r²SCAN ΔSCF on r²SCAN+rVV10 geometries run on bare Cu(111), C atom (bonded to H, N and 2 C; one of 2 alike) of intact adsorbed SiH3(NiPr2), coverage 1.14 per nm² (remark: not checked against measurements; at best metastable, as a reacted form is lower) finished: initial-state part of the C 1s shift (relative to C bonded to H, N and 2 C in gaseous SiH3(NiPr2), after adding the adsorbate-free surface's work function) = 1.06 eV